DFT results

According to r²SCAN+rVV10, ZnInSbTe (space group P3m1) has a volume per atom of 31.6 Å³/atom.

According to r2SCAN, CrNi2Ga2 (space group Pmma, orthorhombic) has a density of 7.61 g/cm³, an E_compound − E_competing phases of 93 meV atom⁻¹, a cohesive energy per atom of 3.92 eV per atom and a Fermi-level density of states of 0.55 per eV per atom.

According to r²SCAN+U, NiGaO3 (space group Ibca) has a calculated energy band gap of 0.43 eV.

According to r²SCAN+U, CrTiO4 (space group Pna21, orthorhombic) has a volume per atom of 9.9 Å³/atom.

According to r2SCAN, Ti3MnFe2N (space group F-43m, cubic) has a density of 6.13 g/cm³, an E_compound − E_competing phases of 19 meV atom⁻¹, a cohesive energy per atom of 5.18 eV per atom and a Fermi-level density of states of 0.55 per eV per atom.

According to r2SCAN, VCo4H5 (space group I4/m) has an incompressibility of 201 GPa.

At the r2SCAN level, antiperovskite Mg3AsN (space group Pm-3m, cubic) shows a density of 3.62 g/cm³, an E_compound − E_competing phases of -35 meV atom⁻¹ and a cohesive energy per atom of 3.45 eV per atom.

According to r2SCAN, Lu2ZnO4 (space group P63/mmc) has an enthalpy of formation of -2.98 eV per atom.

According to r2SCAN, FeCoGe2 (space group R-3m, rhombohedral) (remark: the magnetic order is undecided) has a magnetization M of 0.99 Bohr magnetons per atom.

According to r²SCAN+rVV10, MnFeSnSe3 (space group P4/nmm, tetragonal) (remark: without spin-orbit coupling) has a calculated energy band gap of 0.10 eV.

At the r2SCAN level, Al3O4 (space group C2/c) shows a volume per atom of 9.0 Å³/atom.

According to r2SCAN, Cs4PtAu2 (space group Pnma, orthorhombic) has a volume per atom of 42.1 Å³/atom.

At the HSEsol level, RbK2Na6Sb3 (space group P-3m1, trigonal) shows an enthalpy of formation of -0.51 eV per atom.

According to r2SCAN, HfV6Rh (space group P4/mmm, tetragonal) (remark: the magnetic order is undecided) has a magnetization M of 0.23 Bohr magnetons per atom.

According to r²SCAN+U, CuPdO2 (space group I4122, tetragonal) has a magnetization M of 0.00 Bohr magnetons per atom.

At the PBEsol level, NbCoGe (space group P4/nmm) shows a volume per atom of 13.9 Å³/atom.